| compound | functional | remark | result |
|---|---|---|---|
| two-layer AuI | r2SCAN+rVV10 | this method failed a lab check: normal stiffness | normal stiffness 37.7 GPa/nm |
| two-layer MnCoTe₄ | r2SCAN+rVV10 | - | normal stiffness 88.1 GPa/nm; interfacial shear stiffness 15.7 GPa/nm; van der Waals gap (nucleus to nucleus) 2.92 Å |
| two-layer MnPS₃ | r2SCAN+rVV10 | - | normal stiffness 52.6 GPa/nm; interfacial shear stiffness 11.8 GPa/nm; van der Waals gap (nucleus to nucleus) 3.26 Å |
| two-layer HfZrSe₄ | r2SCAN+rVV10 | - | normal stiffness 58.8 GPa/nm; interfacial shear stiffness 17.2 GPa/nm; van der Waals gap (nucleus to nucleus) 3.08 Å |
| two-layer ZrTe₅ | r2SCAN+rVV10 | - | normal stiffness 42.1 GPa/nm; interfacial shear stiffness 5.17 GPa/nm; van der Waals gap (nucleus to nucleus) 2.05 Å |
| two-layer GaGeS | r2SCAN+rVV10 | - | normal stiffness 45.2 GPa/nm; interfacial shear stiffness 14.5 GPa/nm; van der Waals gap (nucleus to nucleus) 3.13 Å |
| bilayer AlSiTe3 | r2SCAN+rVV10 | - | normal stiffness 40.0 GPa/nm; interfacial shear stiffness 10.4 GPa/nm; van der Waals gap (nucleus to nucleus) 3.63 Å |
| bilayer Li2Pt(OH)6 | r2SCAN+rVV10 | this method failed a lab check: normal stiffness | normal stiffness 226 GPa/nm |
| two-layer Ta₂NiSe₆ | r2SCAN+rVV10 | - | normal stiffness 57.4 GPa/nm; interfacial shear stiffness 19.8 GPa/nm; van der Waals gap (nucleus to nucleus) 2.54 Å |
| bilayer CdBr2 | r2SCAN+rVV10 | this method failed a lab check: normal stiffness | normal stiffness 38.2 GPa/nm |
| bilayer CrSiTe3 | r2SCAN+rVV10 | - | normal stiffness 41.2 GPa/nm; interfacial shear stiffness 12.6 GPa/nm; van der Waals gap (nucleus to nucleus) 3.54 Å |
| bilayer VIrTe4 | r2SCAN+rVV10 | - | normal stiffness 72.5 GPa/nm; interfacial shear stiffness 23.6 GPa/nm; van der Waals gap (nucleus to nucleus) 2.70 Å |
| bilayer FePS3 | r2SCAN+rVV10 | - | normal stiffness 57.3 GPa/nm; interfacial shear stiffness 13.2 GPa/nm; van der Waals gap (nucleus to nucleus) 3.27 Å |
| two-layer VI₂ | r2SCAN+rVV10 | this method failed a lab check: normal stiffness | normal stiffness 35.6 GPa/nm |
| two-layer Cu₃Se₂O₆Cl₂ | r2SCAN+rVV10 | this method failed a lab check: normal stiffness | normal stiffness 50.8 GPa/nm |
| bilayer CoTe2 | r2SCAN+rVV10 | - | normal stiffness 108 GPa/nm; interfacial shear stiffness 25.0 GPa/nm; van der Waals gap (nucleus to nucleus) 2.91 Å |
| two-layer CuC₆N₆H₄O₂ | r2SCAN+rVV10 | this method failed a lab check: normal stiffness | normal stiffness 70.7 GPa/nm |
| two-layer NbRuTe₄ | r2SCAN+rVV10 | - | normal stiffness 52.0 GPa/nm; interfacial shear stiffness 23.2 GPa/nm; van der Waals gap (nucleus to nucleus) 2.63 Å |
| two-layer Mn₂SbTe₂ | r2SCAN+rVV10 | - | normal stiffness 56.7 GPa/nm; interfacial shear stiffness 14.1 GPa/nm; van der Waals gap (nucleus to nucleus) 3.05 Å |
| two-layer SnI₄O₁₂ | r2SCAN+rVV10 | this method failed a lab check: normal stiffness | normal stiffness 133 GPa/nm |
| two-layer NbNi₂Te₃ | r2SCAN+rVV10 | - | normal stiffness 55.3 GPa/nm; interfacial shear stiffness 14.6 GPa/nm; van der Waals gap (nucleus to nucleus) 3.12 Å |
| two-layer MnSb₂F₁₂ | r2SCAN+rVV10 | this method failed a lab check: normal stiffness | normal stiffness 57.4 GPa/nm |
| bilayer PbSb2Te4 | r2SCAN+rVV10 | - | normal stiffness 30.5 GPa/nm; interfacial shear stiffness 17.5 GPa/nm; van der Waals gap (nucleus to nucleus) 2.94 Å |
| two-layer Cu₂WS₄ | r2SCAN+rVV10 | - | normal stiffness 53.9 GPa/nm; interfacial shear stiffness 24.4 GPa/nm; van der Waals gap (nucleus to nucleus) 2.50 Å |
| bilayer Ni2BiTe2 | r2SCAN+rVV10 | - | normal stiffness 56.2 GPa/nm; interfacial shear stiffness 26.4 GPa/nm; van der Waals gap (nucleus to nucleus) 2.97 Å |